First-principles data

We ran PET-MAD-S 1.6 (machine-learned potential) on HgAt2 (I-42d) and found that its Voigt–Reuss–Hill shear modulus is 3.61 GPa, its VRH Young's modulus is 9.75 GPa, its second-order elastic constant C11 is 13.99 GPa, its second-order elastic constant C12 is 9.86 GPa, its second-order elastic constant C13 is 9.12 GPa and its second-order elastic constant C33 is 13.49 GPa. When ordered Sc2GeTe0.25Se0.75 (#166) is calculated with r2SCAN, the Voigt–Reuss–Hill shear modulus is 48.44 GPa, the VRH Young's modulus is 120.1 GPa, the second-order elastic constant C11 is 136.3 GPa, the second-order elastic constant C12 is 44.37 GPa, the second-order elastic constant C13 is 49.88 GPa and the second-order elastic constant C33 is 132.5 GPa. We ran MACE-MPA-0 (machine-learned potential) on Ta6FeC3S6 (C2/m) and found that its Voigt–Reuss–Hill shear modulus is 105.6 GPa, its VRH Young's modulus is 257.8 GPa, its Poisson's ratio (Voigt–Reuss–Hill average) is 0.220, its longitudinal acoustic velocity (polycrystalline average) is 5.502 km/s, its transverse sound velocity vt of the polycrystalline aggregate is 3.295 km/s and its Debye temperature derived from elastic moduli is 443.9 K. When C7H8N4Te (#4) is calculated with rVV10, the Voigt–Reuss–Hill shear modulus is 3.44 GPa, the VRH Young's modulus is 9.05 GPa and the Poisson's ratio (Voigt–Reuss–Hill average) is 0.315. We ran PET-OMat-S (machine-learned potential) on Ti3VRh4 intermetallic (#139) and found that its Voigt–Reuss–Hill shear modulus is 56.63 GPa, its VRH Young's modulus is 154.3 GPa, its second-order elastic constant C11 is 281.0 GPa, its second-order elastic constant C12 is 111.7 GPa, its second-order elastic constant C13 is 158.6 GPa and its second-order elastic constant C33 is 261.3 GPa. When BaAu4Bi4 (I4/m) is calculated with PBEsol, the Voigt–Reuss–Hill shear modulus is 8.11 GPa, the VRH Young's modulus is 23.06 GPa, the second-order elastic constant C11 is 54.16 GPa, the second-order elastic constant C12 is 38.01 GPa, the second-order elastic constant C13 is 45.16 GPa and the second-order elastic constant C33 is 99.80 GPa. We ran MACE-MPA-0 (machine-learned potential) on LaFeN2 (lanthanum iron nitride) (#152) and found that its Voigt–Reuss–Hill shear modulus is 53.70 GPa, its VRH Young's modulus is 141.1 GPa, its second-order elastic constant C11 is 192.2 GPa, its second-order elastic constant C12 is 96.39 GPa, its second-order elastic constant C13 is 92.26 GPa and its second-order elastic constant C33 is 189.0 GPa. When Mg3Zn3Se5Te (#156) is calculated with SevenNet-l3i5 (machine-learned potential), the Voigt–Reuss–Hill shear modulus is 17.76 GPa, the VRH Young's modulus is 47.31 GPa, the second-order elastic constant C11 is 71.92 GPa, the second-order elastic constant C12 is 37.76 GPa, the second-order elastic constant C13 is 30.31 GPa and the second-order elastic constant C33 is 81.23 GPa. We ran PET-OMat-S (machine-learned potential) on ordered SrMgZn0.5Hg1.5Si2 (#8) and found that its Voigt–Reuss–Hill shear modulus is 19.26 GPa, its VRH Young's modulus is 51.29 GPa, its Poisson's ratio (Voigt–Reuss–Hill average) is 0.332, its longitudinal acoustic velocity (polycrystalline average) is 3.508 km/s, its transverse sound velocity vt of the polycrystalline aggregate is 1.761 km/s and its Debye temperature derived from elastic moduli is 208.8 K. When Ca4SbSe2Cl (#139) (with the lattice vectors of Ca4AsSe2Cl) is calculated with PBEsol, the Voigt–Reuss–Hill shear modulus is 31.61 GPa, the VRH Young's modulus is 79.46 GPa, the second-order elastic constant C11 is 140.3 GPa, the second-order elastic constant C12 is 19.08 GPa and the second-order elastic constant C13 is 18.44 GPa. When WCoNi6 intermetallic (#69) is calculated with PET-OMat-S (machine-learned potential), the Voigt–Reuss–Hill shear modulus is 92.34 GPa, the VRH Young's modulus is 242.1 GPa, the Poisson's ratio (Voigt–Reuss–Hill average) is 0.311, the longitudinal acoustic velocity (polycrystalline average) is 5.553 km/s, the transverse sound velocity vt of the polycrystalline aggregate is 2.910 km/s and the Debye temperature derived from elastic moduli is 431.5 K. When Fe2CoNi (P-6m2) is calculated with EAM (force field), the Voigt–Reuss–Hill shear modulus is 45.90 GPa, the VRH Young's modulus is 124.8 GPa, the second-order elastic constant C11 is 215.6 GPa, the second-order elastic constant C12 is 153.6 GPa, the second-order elastic constant C13 is 76.81 GPa and the second-order elastic constant C33 is 286.7 GPa. We ran SevenNet-l3i5 (machine-learned potential) on Rb2CdGe (rubidium cadmium germanide) (#63) and found that its Voigt–Reuss–Hill shear modulus is 4.66 GPa, its VRH Young's modulus is 12.48 GPa, its Poisson's ratio (Voigt–Reuss–Hill average) is 0.339, its longitudinal acoustic velocity (polycrystalline average) is 2.259 km/s, its transverse sound velocity vt of the polycrystalline aggregate is 1.114 km/s and its Debye temperature derived from elastic moduli is 109.5 K. We ran PET-OMAD-S (machine-learned potential) on HfV2C2 (hafnium vanadium carbide) (#12) (C2/m-type ordering) and found that its Voigt–Reuss–Hill shear modulus is 111.6 GPa, its VRH Young's modulus is 282.9 GPa, its frequency of the highest optical mode at Γ in the computed cell is 718.7 1/cm, its energy per atom referenced to the Immm atomic arrangement is 120.7 meV/atom, its Poisson's ratio (Voigt–Reuss–Hill average) is 0.267 and its longitudinal acoustic velocity (polycrystalline average) is 6.352 km/s. We ran PET-OMAD-S (machine-learned potential) on Mg2ZnHg9S6Te6 (Cm) and found that its Voigt–Reuss–Hill shear modulus is 13.34 GPa, its VRH Young's modulus is 36.50 GPa, its Poisson's ratio (Voigt–Reuss–Hill average) is 0.368, its longitudinal acoustic velocity (polycrystalline average) is 3.047 km/s, its transverse sound velocity vt of the polycrystalline aggregate is 1.392 km/s and its Debye temperature derived from elastic moduli is 152.2 K. When Ba4SrCaN2Bi2 (Cmmm) is calculated with SOGGA, the Voigt–Reuss–Hill shear modulus is 30.68 GPa, the VRH Young's modulus is 74.40 GPa, the Poisson's ratio (Voigt–Reuss–Hill average) is 0.212, the longitudinal acoustic velocity (polycrystalline average) is 3.686 km/s, the transverse sound velocity vt of the polycrystalline aggregate is 2.227 km/s and the Debye temperature derived from elastic moduli is 235.5 K. When B3AlNP3 (Amm2) is calculated with PBEsol, the Voigt–Reuss–Hill shear modulus is 125.1 GPa, the VRH Young's modulus is 298.6 GPa, the Poisson's ratio (Voigt–Reuss–Hill average) is 0.194, the Vickers hardness HV from an empirical formula is 18.89 GPa and the longitudinal acoustic velocity (polycrystalline average) is 10.55 km/s. When NiTi2Ge2 (nickel titanium germanide) (#12) is calculated with SevenNet-l3i5 (machine-learned potential), the Voigt–Reuss–Hill shear modulus is 48.91 GPa, the VRH Young's modulus is 130.6 GPa, the Poisson's ratio (Voigt–Reuss–Hill average) is 0.335, the longitudinal acoustic velocity (polycrystalline average) is 5.447 km/s, the transverse sound velocity vt of the polycrystalline aggregate is 2.716 km/s and the Debye temperature derived from elastic moduli is 367.8 K. In the lab, MoS2 (phase not stated) shows a Young's modulus of 270 GPa (ultrathin 2D layer). We ran rVV10 on molybdenum disulphide (#12) and found that its Voigt–Reuss–Hill shear modulus is 33.78 GPa, its VRH Young's modulus is 84.80 GPa and its Poisson's ratio (Voigt–Reuss–Hill average) is 0.255. When WCu2Al8 intermetallic (#12) is calculated with PET-MAD-S 1.6 (machine-learned potential), the Voigt–Reuss–Hill shear modulus is 51.19 GPa, the VRH Young's modulus is 133.2 GPa, the Poisson's ratio (Voigt–Reuss–Hill average) is 0.301, the longitudinal acoustic velocity (polycrystalline average) is 5.750 km/s, the transverse sound velocity vt of the polycrystalline aggregate is 3.068 km/s and the Debye temperature derived from elastic moduli is 417.3 K. We ran PBEsol on Pb4HgS3Se2 (#139) and found that its Voigt–Reuss–Hill shear modulus is 24.88 GPa, its VRH Young's modulus is 64.21 GPa, its second-order elastic constant C11 is 79.55 GPa, its second-order elastic constant C12 is 47.07 GPa, its second-order elastic constant C13 is 19.99 GPa and its second-order elastic constant C33 is 128.3 GPa. When CsBH2F2 (#1) is calculated with PBEsol, the Voigt–Reuss–Hill shear modulus is 5.80 GPa, the VRH Young's modulus is 15.19 GPa, the frequency of the highest optical mode at Γ in the computed cell is 2356 1/cm, the energy per atom referenced to the Imm2 atomic arrangement is -20.77 meV/atom, the Poisson's ratio (Voigt–Reuss–Hill average) is 0.309 and the longitudinal acoustic velocity (polycrystalline average) is 2.656 km/s. We ran PET-OMat-S (machine-learned potential) on MgNi5Al2 intermetallic (#139) and found that its Voigt–Reuss–Hill shear modulus is 51.97 GPa, its VRH Young's modulus is 139.2 GPa, its second-order elastic constant C11 is 237.0 GPa, its second-order elastic constant C12 is 67.96 GPa, its second-order elastic constant C13 is 137.5 GPa and its second-order elastic constant C33 is 149.4 GPa. When IrPt2Cu3 intermetallic (#47) is calculated with SevenNet-l3i5 (machine-learned potential), the Voigt–Reuss–Hill shear modulus is 58.05 GPa, the VRH Young's modulus is 160.0 GPa, the Poisson's ratio (Voigt–Reuss–Hill average) is 0.378, the longitudinal acoustic velocity (polycrystalline average) is 4.354 km/s, the transverse sound velocity vt of the polycrystalline aggregate is 1.927 km/s and the Debye temperature derived from elastic moduli is 270.7 K.